Calculated properties

Ag$_{2}$PbSnCl$_{6}$ in R3, no. 146, V$_{Cl}^{0}$ (site 1 of 2), 30-atom cell, chemical potentials of the pure elements / r²SCAN / ΔE$_{f}$: 3.08 eV